First-principles data

At the GGA-PBEsol level, the (100) surface of BiPO4 (Cmcm) (7.0 Å film) shows an electron affinity of 4.20 eV.
According to GGA-PBEsol, a film, in (110) orientation, of As2 Cs2 Ga2 O1 (thickness ≈ 8 Å, indices referred to the ordered cell, Tl substituted for the outermost Cs) has an electron affinity of 3.28 eV.
At the rVV10 level, a nanosheet of ordered GaSe0.5S0.5 (Cm) (2-layer slab) (remark: doubtful) shows an electron affinity of 4.34 eV.
According to GGA-PBEsol, Al3 As5 B2(100) (Imm2) (film thickness 7.4 Å) has an electron affinity of 4.79 eV.